Relaxed structures from a DFT study of interstitial Mo at the Frank partial of vacancy type in Si (Fd-3m)

They can include metastable forms and reference structures, such as a clean host or a free molecule. Learned potentials proposed many of the starting structures, and made any amorphous part.

The defect in the dipole's cell (MoSi616), relaxed in r2SCAN:
617
Lattice="21.269 -20.057 -2.2998 19.0102 20.057 1.6686 0 0 15.3992" pbc="T T T"
Si 34.036 -6.055 -0.574
Si 34.044 -3.66 -0.59
Si 29.531 -3.32 -0.565
Si 36.275 -2.789 -0.604
Si 31.86 -7.06 -0.545
Si 22.992 -13.39 -0.355
Si 23.021 -11.04 -0.363
Si 29.714 -10.601 -0.445
Si 25.247 -10.178 -0.394
Si 25.272 -7.827 -0.399
Si 20.74 -7.298 -0.359
Si 27.456 -6.854 -0.439
Si 20.732 -4.993 -0.36
Si 27.456 -4.502 -0.427
Si 22.933 -4.223 -0.369
Si 18.61 -1.135 -0.384
Si 18.435 -17.278 -0.316
Si 20.708 -16.525 -0.332
Si 20.737 -14.176 -0.33
Si 16.188 -13.314 -0.284
Si 16.203 -10.953 -0.283
Si 18.484 -10.337 -0.323
Si 18.501 -8.02 -0.335
Si 14.023 -6.875 -0.289
Si 14.04 -4.542 -0.33
Si 16.347 -4.166 -0.349
Si 22.779 -1.945 -0.311
Mo 29.237 1.302 -0.309
Si 11.76 -9.704 -0.18
Si 11.732 -7.317 -0.155
Si 24.904 -1.15 -0.227
Si 24.666 1.101 -0.176
Si 7.358 -6.047 -0.075
Si 7.392 -3.631 -0.036
Si 9.662 -2.883 -0.044
Si 0.567 0.392 0.033
Si 2.816 -0.38 0.052
Si 7.312 0.44 0.135
Si 9.548 -0.348 0.243
Si 33.005 -0.44 1.246
Si 32.911 -2.881 1.337
Si 13.187 -1.367 1.267
Si 39.699 -0.379 1.32
Si 30.804 0.364 1.301
Si 37.452 0.394 1.305
Si 30.725 -6.343 1.392
Si 30.737 -3.921 1.372
Si 15.466 -1.137 1.421
Si 32.876 3.67 1.389
Si 32.926 6.086 1.433
Si 26.369 -13.259 1.541
Si 26.396 -10.884 1.527
Si 28.579 -9.889 1.488
Si 28.611 -7.502 1.482
Si 24.136 -7.126 1.535
Si 24.147 -4.791 1.545
Si 26.34 -3.819 1.518
Si 19.625 -1.919 1.55
Si 15.434 1.128 1.519
Si 30.597 2.951 1.473
Si 28.542 7.405 1.543
Si 28.514 9.78 1.546
Si 21.859 -17.287 1.59
Si 24.117 -16.49 1.578
Si 17.32 -14.121 1.631
Si 24.14 -14.127 1.567
Si 19.597 -13.42 1.601
Si 19.626 -11.08 1.597
Si 21.881 -10.31 1.568
Si 15.115 -10.086 1.649
Si 21.907 -7.975 1.562
Si 15.113 -7.743 1.63
Si 17.403 -7.237 1.592
Si 17.424 -4.94 1.577
Si 19.643 -4.224 1.567
Si 12.969 -3.652 1.593
Si 26.274 -1.488 1.621
Si 21.77 -1.147 1.601
Si 17.542 1.95 1.587
Si 23.96 4.198 1.628
Si 26.269 4.56 1.611
Si 26.266 6.904 1.597
Si 21.787 8.042 1.645
Si 21.8 10.361 1.647
Si 24.081 10.986 1.615
Si 24.094 13.347 1.628
Si 12.842 -10.633 1.726
Si 21.694 1.153 1.655
Si 17.361 4.228 1.668
Si 12.775 4.418 1.734
Si 19.561 5.008 1.652
Si 19.549 7.314 1.667
Si 14.992 7.806 1.71
Si 15.023 10.165 1.718
Si 17.25 11.043 1.686
Si 17.278 13.395 1.69
Si 19.534 14.188 1.667
Si 19.561 16.538 1.679
Si 21.834 17.294 1.668
Si 8.412 -6.981 1.839
Si 10.659 -6.362 1.795
Si 10.664 -3.945 1.84
Si 28.022 0.207 1.754
Si 23.832 1.931 1.771
Si 12.802 6.796 1.753
Si 10.566 10.593 1.773
Si 3.975 -3.548 1.917
Si 6.246 -2.799 1.906
Si 10.693 3.143 1.933
Si 6.229 3.659 1.939
Si 6.239 6.053 1.913
Si 8.419 7.052 1.879
Si 6.194 -0.387 2.035
Si 3.956 0.408 1.988
Si 3.992 2.801 1.952
Si 10.566 0.677 2.224
Si 29.786 -0.746 3.113
Si 12.608 -0.121 3.135
Si 36.279 -2.79 3.247
Si 36.329 -0.394 3.228
Si 34.1 0.404 3.196
Si 31.865 -7.07 3.314
Si 34.038 -6.056 3.278
Si 34.046 -3.661 3.263
Si 29.618 -3.186 3.304
Si 34.024 2.821 3.297
Si 36.295 3.57 3.283
Si 29.715 -10.604 3.408
Si 27.478 -6.8 3.416
Si 27.513 -4.424 3.427
Si 16.463 -1.9 3.366
Si 14.222 1.583 3.437
Si 29.617 4.034 3.393
Si 29.627 6.436 3.431
Si 31.875 7.038 3.371
Si 18.434 -17.276 3.534
Si 20.708 -16.523 3.518
Si 20.74 -14.173 3.521
Si 22.996 -13.384 3.496
Si 23.028 -11.033 3.488
Si 18.484 -10.336 3.527
Si 25.256 -10.162 3.457
Si 18.504 -8.017 3.514
Si 25.291 -7.803 3.454
Si 20.745 -7.291 3.489
Si 20.742 -4.982 3.487
Si 14.039 -4.544 3.519
Si 16.345 -4.168 3.5
Si 22.946 -4.206 3.472
Si 22.844 -1.919 3.498
Si 18.606 -1.136 3.462
Si 24.979 -1.11 3.527
Si 18.544 1.163 3.515
Si 27.327 3.677 3.543
Si 25.176 7.774 3.528
Si 25.173 10.121 3.528
Si 27.441 10.694 3.485
Si 16.187 -13.318 3.564
Si 16.202 -10.954 3.566
Si 14.022 -6.877 3.56
Si 24.942 1.152 3.642
Si 20.683 1.937 3.569
Si 13.975 3.868 3.633
Si 20.66 4.243 3.569
Si 16.164 4.82 3.603
Si 22.879 4.964 3.559
Si 16.159 7.147 3.626
Si 22.888 7.263 3.565
Si 18.385 7.997 3.597
Si 18.402 10.329 3.605
Si 20.655 11.101 3.578
Si 13.908 13.259 3.647
Si 20.681 13.44 3.587
Si 16.133 14.136 3.62
Si 22.957 14.146 3.561
Si 16.153 16.5 3.619
Si 18.41 17.301 3.608
Si 11.762 -9.707 3.669
Si 11.732 -7.32 3.694
Si 27.244 1.361 3.675
Si 11.666 7.489 3.692
Si 11.703 9.877 3.692
Si 13.882 10.882 3.65
Si 7.357 -6.044 3.778
Si 7.39 -3.629 3.816
Si 9.662 -2.883 3.807
Si 9.56 6.32 3.803
Si 2.817 -0.379 3.903
Si 0.569 0.393 3.885
Si 7.364 2.875 3.868
Si 9.548 3.89 3.852
Si 7.31 0.44 3.986
Si 9.546 -0.347 4.093
Si 30.763 0.358 5.024
Si 13.186 -1.368 5.117
Si 32.988 -0.43 5.096
Si 30.729 -6.343 5.246
Si 30.754 -3.922 5.219
Si 32.919 -2.871 5.189
Si 39.705 -0.379 5.175
Si 37.462 0.396 5.163
Si 32.887 3.658 5.242
Si 28.577 -9.885 5.337
Si 28.615 -7.496 5.331
Si 15.465 -1.137 5.27
Si 30.618 2.916 5.261
Si 32.923 6.08 5.278
Si 21.854 -17.287 5.442
Si 24.115 -16.489 5.429
Si 24.139 -14.127 5.418
Si 26.368 -13.258 5.391
Si 19.624 -11.082 5.447
Si 26.397 -10.882 5.377
Si 21.878 -10.314 5.417
Si 21.901 -7.981 5.411
Si 17.402 -7.238 5.441
Si 24.127 -7.135 5.384
Si 17.425 -4.94 5.424
Si 24.131 -4.807 5.391
Si 19.646 -4.223 5.413
Si 26.32 -3.857 5.37
Si 12.968 -3.653 5.443
Si 19.648 -1.917 5.381
Si 21.8 -1.15 5.418
Si 15.428 1.127 5.366
Si 17.534 1.95 5.431
Si 26.269 6.909 5.445
Si 28.555 7.375 5.37
Si 28.522 9.758 5.39
Si 17.317 -14.123 5.481
Si 19.594 -13.422 5.451
Si 15.112 -10.091 5.498
Si 15.111 -7.747 5.479
Si 26.106 -1.561 5.504
Si 21.742 1.15 5.474
Si 23.896 1.907 5.543
Si 17.362 4.229 5.515
Si 23.956 4.183 5.48
Si 26.254 4.574 5.458
Si 19.562 5.008 5.497
Si 19.547 7.315 5.515
Si 21.785 8.043 5.492
Si 21.799 10.362 5.496
Si 17.25 11.043 5.537
Si 24.08 10.985 5.46
Si 24.093 13.347 5.476
Si 17.278 13.396 5.54
Si 19.533 14.188 5.518
Si 19.561 16.539 5.529
Si 21.834 17.295 5.518
Si 12.838 -10.642 5.575
Si 10.659 -6.364 5.644
Si 12.775 4.419 5.585
Si 12.802 6.796 5.603
Si 14.992 7.805 5.561
Si 15.023 10.165 5.569
Si 10.568 10.586 5.628
Si 8.414 -6.99 5.686
Si 10.664 -3.946 5.689
Si 27.735 0.141 5.735
Si 8.419 7.05 5.731
Si 3.974 -3.547 5.767
Si 6.245 -2.798 5.757
Si 3.952 0.408 5.842
Si 3.991 2.801 5.803
Si 10.694 3.143 5.783
Si 6.228 3.659 5.79
Si 6.239 6.052 5.764
Si 6.192 -0.386 5.888
Si 10.567 0.677 6.074
Si 29.702 -0.671 6.851
Si 12.609 -0.122 6.984
Si 34.09 0.404 7.044
Si 34.038 -6.051 7.128
Si 34.049 -3.655 7.116
Si 29.591 -3.144 7.113
Si 36.281 -2.789 7.1
Si 36.321 -0.394 7.077
Si 36.295 3.569 7.135
Si 31.866 -7.065 7.167
Si 16.476 -1.899 7.209
Si 34.025 2.82 7.154
Si 29.626 3.984 7.228
Si 31.87 7.026 7.22
Si 22.994 -13.385 7.346
Si 23.026 -11.033 7.338
Si 29.715 -10.6 7.257
Si 25.255 -10.161 7.306
Si 25.29 -7.801 7.302
Si 20.737 -7.298 7.339
Si 27.48 -6.799 7.265
Si 20.732 -4.992 7.336
Si 27.512 -4.422 7.273
Si 16.347 -4.167 7.348
Si 22.932 -4.216 7.322
Si 18.624 -1.138 7.298
Si 18.554 1.162 7.345
Si 14.223 1.582 7.287
Si 29.626 6.403 7.267
Si 27.446 10.679 7.329
Si 18.424 -17.278 7.39
Si 20.702 -16.525 7.371
Si 20.736 -14.174 7.372
Si 16.181 -13.323 7.415
Si 16.198 -10.96 7.416
Si 18.48 -10.341 7.377
Si 18.498 -8.023 7.363
Si 14.022 -6.878 7.409
Si 14.04 -4.544 7.368
Si 22.767 -1.935 7.366
Si 24.875 -1.115 7.417
Si 20.697 1.935 7.382
Si 27.319 3.686 7.382
Si 20.655 4.241 7.415
Si 22.87 4.962 7.403
Si 22.89 7.261 7.409
Si 25.175 7.784 7.37
Si 18.385 7.997 7.447
Si 25.172 10.127 7.375
Si 20.655 11.101 7.428
Si 20.68 13.44 7.437
Si 22.956 14.147 7.41
Si 11.761 -9.711 7.517
Si 11.732 -7.323 7.543
Si 24.843 1.15 7.509
Si 13.977 3.867 7.483
Si 16.167 4.82 7.453
Si 16.16 7.146 7.476
Si 11.668 7.487 7.544
Si 11.705 9.876 7.546
Si 18.402 10.329 7.455
Si 13.882 10.882 7.502
Si 13.909 13.259 7.499
Si 16.134 14.136 7.471
Si 16.153 16.5 7.471
Si 18.411 17.301 7.459
Si 7.358 -6.047 7.624
Si 27.122 1.387 7.599
Si 7.392 -3.63 7.664
Si 9.662 -2.883 7.656
Si 0.563 0.393 7.743
Si 7.366 2.875 7.718
Si 9.549 3.889 7.702
Si 9.561 6.319 7.654
Si 2.813 -0.38 7.758
Si 7.313 0.44 7.836
Si 9.549 -0.348 7.943
Si 30.712 0.362 8.832
Si 32.949 -0.426 8.933
Si 32.905 -2.865 9.034
Si 13.197 -1.368 8.965
Si 39.687 -0.378 9.031
Si 37.434 0.394 9.024
Si 30.718 -6.319 9.086
Si 30.725 -3.882 9.051
Si 15.477 -1.137 9.115
Si 30.607 2.903 9.123
Si 32.877 3.652 9.097
Si 32.917 6.072 9.129
Si 26.368 -13.257 9.24
Si 26.396 -10.88 9.226
Si 28.577 -9.882 9.187
Si 28.614 -7.491 9.18
Si 24.123 -7.139 9.233
Si 24.123 -4.811 9.24
Si 26.311 -3.863 9.215
Si 19.619 -1.922 9.243
Si 15.439 1.127 9.21
Si 28.557 7.352 9.217
Si 28.524 9.743 9.236
Si 21.857 -17.287 9.29
Si 24.116 -16.489 9.277
Si 17.309 -14.128 9.333
Si 24.14 -14.126 9.267
Si 19.588 -13.426 9.301
Si 19.62 -11.086 9.297
Si 21.875 -10.317 9.267
Si 15.107 -10.096 9.348
Si 21.896 -7.985 9.26
Si 15.107 -7.75 9.329
Si 17.397 -7.242 9.291
Si 17.42 -4.944 9.274
Si 19.638 -4.228 9.263
Si 12.97 -3.653 9.292
Si 21.762 -1.149 9.29
Si 21.675 1.15 9.323
Si 17.547 1.947 9.27
Si 23.942 4.192 9.329
Si 26.241 4.594 9.288
Si 19.563 5.006 9.347
Si 26.262 6.924 9.287
Si 21.787 8.04 9.339
Si 21.8 10.359 9.345
Si 24.079 10.991 9.307
Si 24.093 13.35 9.325
Si 12.834 -10.647 9.425
Si 26.071 -1.572 9.35
Si 23.808 1.922 9.393
Si 17.364 4.226 9.364
Si 12.777 4.416 9.434
Si 19.549 7.312 9.363
Si 14.993 7.804 9.411
Si 15.024 10.164 9.419
Si 17.251 11.043 9.387
Si 17.279 13.395 9.392
Si 19.534 14.188 9.369
Si 19.559 16.539 9.381
Si 21.833 17.293 9.37
Si 8.416 -6.989 9.532
Si 10.661 -6.363 9.492
Si 10.665 -3.945 9.538
Si 12.805 6.792 9.453
Si 10.568 10.589 9.48
Si 3.975 -3.55 9.617
Si 6.246 -2.799 9.606
Si 27.686 0.136 9.565
Si 10.696 3.141 9.632
Si 6.229 3.66 9.64
Si 6.24 6.054 9.613
Si 8.419 7.052 9.58
Si 6.195 -0.387 9.736
Si 3.957 0.408 9.69
Si 3.992 2.801 9.652
Si 10.572 0.675 9.923
Si 29.653 -0.644 10.691
Si 12.618 -0.12 10.832
Si 36.272 -0.395 10.937
Si 34.014 0.396 10.914
Si 31.861 -7.067 11.001
Si 34.032 -6.05 10.976
Si 34.032 -3.652 10.966
Si 29.572 -3.124 10.964
Si 36.267 -2.79 10.95
Si 33.998 2.813 11.018
Si 36.277 3.564 10.991
Si 29.716 -10.605 11.102
Si 27.476 -6.796 11.115
Si 27.505 -4.416 11.121
Si 16.468 -1.9 11.066
Si 14.235 1.582 11.135
Si 29.616 3.955 11.112
Si 29.624 6.383 11.125
Si 31.864 7.019 11.071
Si 18.429 -17.279 11.234
Si 20.705 -16.525 11.218
Si 20.738 -14.174 11.22
Si 22.994 -13.385 11.195
Si 23.026 -11.033 11.186
Si 18.478 -10.342 11.227
Si 25.255 -10.161 11.156
Si 18.496 -8.023 11.213
Si 25.288 -7.801 11.151
Si 20.735 -7.3 11.189
Si 20.728 -4.994 11.187
Si 14.04 -4.544 11.219
Si 16.346 -4.168 11.199
Si 22.928 -4.219 11.174
Si 22.759 -1.94 11.225
Si 18.612 -1.137 11.164
Si 18.535 1.162 11.205
Si 20.671 1.938 11.245
Si 27.302 3.718 11.205
Si 25.171 7.797 11.214
Si 25.17 10.136 11.223
Si 27.447 10.68 11.172
Si 16.176 -13.323 11.266
Si 16.196 -10.96 11.267
Si 14.022 -6.877 11.26
Si 24.866 -1.115 11.274
Si 24.769 1.15 11.333
Si 27.023 1.438 11.344
Si 13.979 3.865 11.333
Si 20.654 4.244 11.269
Si 16.167 4.817 11.302
Si 22.873 4.964 11.261
Si 16.162 7.144 11.325
Si 22.888 7.264 11.262
Si 18.387 7.994 11.296
Si 18.404 10.327 11.305
Si 20.656 11.1 11.277
Si 13.908 13.261 11.349
Si 20.682 13.439 11.286
Si 16.134 14.137 11.322
Si 22.958 14.144 11.261
Si 16.151 16.501 11.325
Si 18.408 17.301 11.312
Si 11.762 -9.706 11.365
Si 11.732 -7.319 11.393
Si 11.669 7.484 11.392
Si 11.707 9.871 11.393
Si 13.883 10.883 11.351
Si 7.359 -6.047 11.472
Si 7.392 -3.631 11.512
Si 9.663 -2.883 11.505
Si 9.562 6.317 11.501
Si 2.817 -0.38 11.603
Si 0.57 0.393 11.586
Si 7.366 2.874 11.566
Si 9.55 3.888 11.55
Si 7.314 0.439 11.685
Si 9.55 -0.348 11.792
Si 13.19 -1.366 12.816
Si 32.878 -0.433 12.83
Si 30.582 0.275 12.762
Si 30.721 -6.34 12.924
Si 30.72 -3.915 12.885
Si 32.892 -2.875 12.895
Si 39.695 -0.379 12.868
Si 37.446 0.393 12.854
Si 28.578 -9.891 13.031
Si 28.612 -7.505 13.023
Si 15.469 -1.137 12.97
Si 32.862 3.652 12.97
Si 32.911 6.072 12.983
Si 21.857 -17.288 13.138
Si 24.117 -16.49 13.126
Si 24.139 -14.128 13.116
Si 19.593 -13.423 13.149
Si 26.368 -13.26 13.089
Si 19.623 -11.083 13.146
Si 26.395 -10.885 13.074
Si 21.877 -10.315 13.116
Si 21.899 -7.98 13.109
Si 17.4 -7.239 13.142
Si 24.126 -7.133 13.082
Si 17.422 -4.941 13.126
Si 24.126 -4.801 13.091
Si 19.642 -4.226 13.117
Si 26.315 -3.84 13.063
Si 12.97 -3.652 13.142
Si 19.628 -1.92 13.101
Si 15.437 1.127 13.068
Si 17.544 1.949 13.135
Si 30.571 2.968 13.079
Si 26.25 4.627 13.116
Si 26.258 6.95 13.133
Si 28.554 7.371 13.059
Si 28.524 9.757 13.083
Si 17.315 -14.124 13.181
Si 15.111 -10.089 13.2
Si 15.11 -7.745 13.18
Si 26.068 -1.537 13.221
Si 21.774 -1.148 13.156
Si 27.646 0.239 13.247
Si 21.667 1.152 13.181
Si 23.799 1.926 13.249
Si 17.362 4.227 13.217
Si 23.953 4.196 13.189
Si 19.561 5.007 13.2
Si 19.549 7.313 13.216
Si 21.786 8.043 13.192
Si 21.8 10.361 13.196
Si 17.251 11.041 13.236
Si 24.081 10.985 13.163
Si 24.094 13.347 13.178
Si 17.28 13.394 13.241
Si 19.535 14.187 13.218
Si 19.561 16.537 13.23
Si 21.835 17.293 13.219
Si 12.836 -10.633 13.276
Si 10.66 -6.363 13.343
Si 12.777 4.416 13.284
Si 12.804 6.793 13.303
Si 14.993 7.803 13.26
Si 15.024 10.163 13.268
Si 10.567 10.588 13.32
Si 8.414 -6.987 13.382
Si 10.665 -3.945 13.389
Si 8.419 7.049 13.427
Si 3.976 -3.549 13.467
Si 6.247 -2.799 13.455
Si 3.957 0.408 13.538
Si 3.993 2.8 13.501
Si 10.694 3.142 13.482
Si 6.229 3.659 13.488
Si 6.24 6.052 13.461
Si 6.195 -0.387 13.585
Si 10.568 0.677 13.773
Si 29.441 -0.981 14.328
Si 12.611 -0.12 14.684
Si 34.072 0.404 14.732
Si 36.31 -0.394 14.767
Si 36.293 3.567 14.837
Si 16.466 -1.898 14.917
Si 34.023 2.818 14.86
Si 31.872 7.036 14.924
Si 14.227 1.582 14.988
Si 27.324 3.757 15.025
Si 29.661 4.094 14.957
Si 29.609 6.483 15.006
Si 27.444 10.685 15.024
Si 18.547 1.164 15.065
Si 26.859 1.503 15.079
Si 20.688 1.939 15.116
Si 20.654 4.245 15.121
Si 22.87 4.968 15.111
Si 22.888 7.267 15.113
Si 25.176 7.782 15.08
Si 18.386 7.996 15.147
Si 25.172 10.126 15.081
Si 20.656 11.1 15.128
Si 20.682 13.439 15.137
Si 22.958 14.145 15.111
Si 13.977 3.866 15.184
Si 16.166 4.819 15.154
Si 16.161 7.146 15.176
Si 11.667 7.489 15.24
Si 11.703 9.878 15.24
Si 18.403 10.328 15.155
Si 13.881 10.883 15.199
Si 13.906 13.261 15.195
Si 16.133 14.136 15.169
Si 16.15 16.5 15.169
Si 18.409 17.3 15.157
Si 7.365 2.875 15.416
Si 9.549 3.889 15.401
Si 9.56 6.319 15.352
